First-principles data

Task: estimate the LAK + a wind-force scattering model result for a single Rh self-diffusion hop by the vacancy mechanism in orthorhombic Rh2 Si1 in Pnma (2.77 Å jump with fractional vector 0.32, -0.5, 0.13, from the 4c Rh site whose nearest neighbor is Si at 2.47 Å to the 4c Rh site whose nearest neighbor is Si at 2.39 Å) (remark: the same calculation in r2SCAN missed its lab check; its sign is often wrong in transition metals).
Answer: electromigration wind-force coefficient K, Z*<sub>wind</sub> × ρ, with j parallel to the jump vector (negative = force in the direction of electron flow) -258 micro-ohm cm

Q: What does PBEsol + a wind-force scattering model give for the vacancy-mediated jump of one Nb solute atom into an adjacent vacant Ta site in cubic Ta in Im-3m (2.86 Å jump with fractional vector 0.5, 0.5, 0.5) (remark: the same calculation in r2SCAN missed its lab check; its sign is often wrong in transition metals)?
A: The electromigration wind-force coefficient K, Z*<sub>wind</sub> × ρ, with j parallel to the jump vector (negative = force in the direction of electron flow) is 126 micro-ohm cm.

Task: estimate the LAK + a wind-force scattering model result for the vacancy-mediated jump of one Re solute atom into an adjacent vacant Mo site in cubic Mo in Im-3m (2.73 Å jump with fractional vector 0.5, 0.5, 0.5) (remark: the same calculation in r2SCAN missed its lab check; the scattering model may not suit this case; its sign is often wrong in transition metals).
Answer: electromigration wind-force coefficient K, Z*<sub>wind</sub> × ρ, with j parallel to the jump vector (negative = force in the direction of electron flow) 58 micro-ohm cm

Task: estimate the r2SCAN + a wind-force scattering model result for the vacancy-mediated jump of one W solute atom into an adjacent vacant Al site in cubic Al in Fm-3m (2.83 Å jump with fractional vector 0, 0.5, 0.5) (remark: this method missed its lab check).
Answer: electromigration wind-force coefficient K, Z*<sub>wind</sub> × ρ, with j parallel to the jump vector (negative = force in the direction of electron flow) -1515 micro-ohm cm

Q: What does r2SCAN + a wind-force scattering model give for the vacancy-mediated jump of one Ti solute atom into an adjacent vacant Ru site in hexagonal Ru in P6<sub>3</sub>/mmc (2.7 Å jump with fractional vector 1, 1, 0) (remark: this method missed its lab check; its sign is often wrong in transition metals)?
A: The electromigration wind-force coefficient K, Z*<sub>wind</sub> × ρ, with j parallel to the jump vector (negative = force in the direction of electron flow) is 77 micro-ohm cm.

Task: estimate the r2SCAN + a wind-force scattering model result for the vacancy-mediated jump of one Co solute atom into an adjacent vacant Au site in cubic Au in Fm-3m (2.92 Å jump with fractional vector 0, 0.5, 0.5) (remark: this method missed its lab check; rough, as its electronic state may switch along the path; two electronic states nearly tie, and the other would give another value; the functionals differ widely).
Answer: electromigration wind-force coefficient K, Z*<sub>wind</sub> × ρ, with j parallel to the jump vector (negative = force in the direction of electron flow) -34 micro-ohm cm

Q: What does LAK + a wind-force scattering model give for a single Al self-diffusion hop by the vacancy mechanism in cubic Al3 Sc1 in Pm-3m (2.89 Å jump with fractional vector 0.5, 0.5, 0) (remark: the same calculation in r2SCAN missed its lab check; its sign is often wrong in transition metals)?
A: The electromigration wind-force coefficient K, Z*<sub>wind</sub> × ρ, with j parallel to the jump vector (negative = force in the direction of electron flow) is -104 micro-ohm cm.

Q: What does LAK + a wind-force scattering model give for a single Al self-diffusion hop by the vacancy mechanism in cubic Al2 Au1 in Fm-3m (3.01 Å jump with fractional vector 0, 0, 0.5) (remark: the same calculation in r2SCAN missed its lab check)?
A: The electromigration wind-force coefficient K, Z*<sub>wind</sub> × ρ, with j parallel to the jump vector (negative = force in the direction of electron flow) is -81 micro-ohm cm.